UGeTe (No. 139), (100) surface, 8.1 Å thick
functional: LDA
work function: 4.30 eV

Sc<sub>2</sub>RhZn (No. 123), (110) surface, 4.6 Å thick
functional: r2SCAN
work function: 3.51 eV

Hf<sub>4</sub>NbN<sub>5</sub> (No. 87), (001) surface, 4.5 Å thick
functional: r2SCAN
work function: 2.70 eV

ZrTi<sub>3</sub>Nb<sub>3</sub>, (001)-oriented slab, roughly 15 angstroms thick, using the ordered phase's crystallographic axes, outermost zirconium atoms replaced by tantalum
functional: r2SCAN
work function: 3.67 eV

TlCdF<sub>2</sub>Br (No. 99), freestanding sheet, number of layers: 3
functional: EV93
remark: doubtful
work function: 1.85 eV

Y<sub>5</sub>SiSe<sub>4</sub> (No. 87), (100) surface, 13.6 Å thick
functional: r2SCAN
work function: 2.57 eV

FeCoPt2 (I4/mmm), (100) surface, 7.5 Å film
functional: PBEsol
work function: 5.08 eV

Ti<sub>2</sub>VMo<sub>2</sub> (No. 166), (0001) surface, 9.0 Å thick
functional: PBEsol
work function: 3.56 eV

Al<sub>2</sub>Cu, (010)-oriented slab, ≈8-Å-thick layer, film plane {110} in the underlying cubic frame
functional: HISS+SOC
work function: 4.31 eV

Ti3SiO (Cmcm), (110) surface, 9.0 Å film
functional: r2SCAN
work function: 3.66 eV

CaAuBi<sub>2</sub> (No. 129), (100) surface, 11.7 Å thick
functional: HSE06
work function: 3.89 eV

Ti<sub>3</sub>VCo<sub>4</sub> (No. 123), (110) surface, 6.2 Å thick
functional: PBEsol
work function: 4.28 eV

MnNi<sub>2</sub> (No. 141), (001) surface, 16.2 Å thick
functional: LDA
work function: 4.87 eV

VPt4 (I4/m), (110) surface, 8.7 Å film
functional: HSE06
work function: 5.03 eV

AuSn<sub>5</sub>P<sub>4</sub> (No. 139), (100) surface, 7.8 Å thick
functional: r2SCAN
work function: 4.74 eV

FeNiSe4 (P21/c), (001) surface, 11.5 Å film
functional: LDA
remark: doubtful
work function: 4.83 eV

YScAgCu (P4mm), (110) surface, 11.9 Å film
functional: LDA
work function: 3.59 eV

WMoS<sub>4</sub>, scandium substituting for molybdenum in a sheet, 1 of 6 replaced
functional: PBEsol
work function: 5.76 eV

Mg<sub>3</sub>PdIn (No. 12), (110) surface, 8.3 Å thick
functional: r2SCAN
work function: 3.69 eV

Pd<sub>2</sub>Ni<sub>6</sub>N, (111)-oriented slab, roughly 8 angstroms thick, using the ordered phase's crystallographic axes, outermost nickel atoms replaced by copper
functional: r2SCAN
remark: doubtful
work function: 4.94 eV

FeCoPt (I4mm), (100) surface, 6.7 Å film
functional: HSE12s
work function: 4.05 eV

BaNi<sub>2</sub>Si, (100)-oriented slab, t ≈ 10 Å, outermost Ba atoms replaced with Ca
functional: optPBE-vdW
work function: 3.81 eV

In<sub>5</sub>P<sub>4</sub>Sb, (010)-oriented slab, approximately 11 Å thick, {110} in cubic notation, with nitrogen replacing the outermost phosphorus
functional: LDA
work function: 4.76 eV

UAsS (P4/nmm), (100) surface, 3.8 Å film
functional: LDA
work function: 5.14 eV